First-principles data

Crystal; Symmetry; Theory; Remark; Mean electron mass [electron masses]
Sr6As3P; Cm; r2SCAN; doubtful: it relaxed to a cell whose proportions differ from the given one's by over 8%; 0.66
magnesium cadmium hafnium oxide (Mg5CdHfO8); Immm, orthorhombic; HLE16; -; 0.42
zinc indium fluoride (ZnInF5); C2/c, monoclinic; PBEsol; -; 0.43
aluminum gallium titanium oxide (Al2Ga2TiO8); C2/m, monoclinic; LDA; doubtful; 1.98
KLaZr2O6; Imm2; BEEF-vdW; doubtful; 1.47
BaCaMg4Sb2Bi2; Cm, monoclinic; LDA; doubtful; 0.27
CaBiAsO6; P312, trigonal; LDA; -; 0.41
Cu2HgBr3I; P1, triclinic; GFN1-xTB (tight binding); -; 0.31
RbPN2; Fd-3m, cubic; HSE06; -; 0.42
sodium hafnium zirconium nitride (Na2Hf3ZrN6); Cm, monoclinic; SOGGA; doubtful; 0.71
cesium yttrium cadmium bromide (CsYCdBr6); P312, trigonal; r²SCAN+SOC; -; 0.72
zinc aluminum gallium oxide (Zn4AlGa3O10); Fmm2, orthorhombic; r2SCAN; -; 0.25
Ba3SrCd2S6; Cm; PBEsol; -; 0.28
barium magnesium oxide (Ba2Mg3O5); Immm, orthorhombic; r2SCAN; -; 0.52
Cs4BeSb2; R-3m; r²SCAN+D3(BJ)-ATM; -; 0.34
potassium rubidium yttrium iodide (KRb2YI6); R-3, rhombohedral; rMS-RPBEl; doubtful; 3.72